Calculated properties

r²SCAN+U gives MnO7P2 (#2) a volume of 11.8 Å³ per atom.
r²SCAN+U with independent particles and HSE06's gap, at 589 nm gives Al6BaMg6O20Ti2 (#148) (gap: HSE06, wavelength: 589, thickness: 500) a refractive index at 589 nm, if that lies below the direct gap of 1.84 and a birefringence at 589 nm, if that lies below the direct gap of 0.038.
DFT (r2SCAN) gives BaWS4 (P21/c) a density of 4.37 g/cm³, an energy above competing phases of 27 meV/atom and a cohesive energy of 4.91 eV/atom.
r²SCAN+rVV10 predicts that Na2InGaGe4N8 (P-4) has a volume of 12.2 Å³ per atom.
hybrid DFT (HSE06) predicts that AlInO3 (#148) has a magnetic moment of 0.00 μB per atom.
DFT (r2SCAN) predicts that C3TaWZr (#12) has a shear modulus of 214 GPa and a Young's modulus of 524 GPa.
DFT (r2SCAN) gives O8TlV3 (#11) a magnetic moment of 0.00 μB per atom.
hybrid DFT (HSE06) predicts that orthorhombic samarium orthoaluminate (remark: 4f levels left out) has a calculated least direct gap of 6.21 eV and a calculated band gap with spin-orbit coupling of 6.17 eV.
DFT (r2SCAN) gives Cu13Ta3Nb9O36 (P1) a volume of 13.7 Å³ per atom.
r²SCAN+rVV10 gives AsTe(311) surface (#225) a work function of 4.42 eV.
DFT (r2SCAN) predicts that Os4Sb12Tl(100) surface (#204) (slab: large) has an adsorption energy of OH by r2SCAN of -0.15 eV, an adsorption energy of OOH by r2SCAN of 3.18 eV and an adsorption energy of OH less that of OOH by r2SCAN of -3.33 eV.
hybrid DFT (HSE06) gives O12Si5Ti (#5) a calculated least direct gap of 6.45 eV.
r²SCAN+U gives FeO16Sn2Ti5 (#12) a largest atomic moment of 3.38 μB and a lead of parallel spins over the best other order of -4.3 meV per magnetic atom.
hybrid DFT (HSE06) predicts that AgCu15Gd16O48 (#12) has a formation energy of -1.91 eV per atom.
r²SCANh predicts that ordered inverse spinel magnesium gallate (#91) has a calculated least direct gap of 4.80 eV, a density of 5.40 g/cm³ and an energy above competing phases of -53 meV/atom. In experiments on MgGa2O4 (spinel, Fd-3m), the density is 5.298 g/cm³ (X-ray density).
r²SCAN+rVV10 gives GaMgN21OP12 (#11) a bulk modulus of 162 GPa.
r²SCAN+rVV10 predicts that NaBiTeS (P4/nmm) has a shear modulus of 16 GPa and a Young's modulus of 41 GPa.
DFT (r2SCAN) gives the (110) surface of Heusler Pd2HfAl (Fm-3m) a work function of 4.15 eV.
DFT (r2SCAN) predicts that Pt3Sc5 (#193) has a magnetic moment of 0.00 μB per atom.
HSE06, as a correction to r²SCAN+rVV10 predicts that BaSe2Te(100) surface (#113) (remark: about 1.3 eV less on a face of like energy) has an ionisation energy by HSE06 of 5.96 eV and an electron affinity by HSE06 at the most stable face of 4.11 eV.
DFT (r2SCAN) gives LaO4Sc2 (#63) a lowest plasma frequency of any direction of 1.58 eV, a highest plasma frequency of any direction of 4.29 eV, a plasma frequency along a of 4.29 eV, a plasma frequency along b of 1.58 eV, a plasma frequency along c of 1.97 eV and a root-mean-square Fermi velocity of 4.62 10⁵ m/s.
the study of doping limits (r²SCAN, against HSE06's band edges) gives Lu3O7Ta (#20) a n-type doping limit below the conduction-band bottom of 1.17 eV.
a constant relaxation time in r²SCAN with spin-orbit coupling predicts that pyrite-type platinum diarsenide (temperature: 300, doping: 20) has a Seebeck coefficient with 10²⁰ electrons per cm³ at 300 K from the bands alone of -59 μV/K and a Seebeck coefficient with 10²⁰ holes per cm³ at 300 K from the bands alone of 146 μV/K.
DFT (r2SCAN) gives h-ditungsten trinitride a formation energy of -0.19 eV per atom.